Computed values

DFT-PBEsol predicts that Y₂TaNbO₈ (C2, monoclinic) ((010)-plane biaxial strain: -1.2%) has a lattice constant a of 6.876 Å, a lattice constant b of 11.01 Å, a lattice constant c of 4.986 Å, a density of 6.740 g/cm³, a mean distance to the nearest neighbour of 1.952 Å and a shortest distance from Y to its first shell of neighbours of 2.257 Å.

PET-OMAD-S (machine-learned potential) gives ZrSiC2 (P3m1) (remark: without LO-TO splitting) a top optical phonon of 827 cm-1.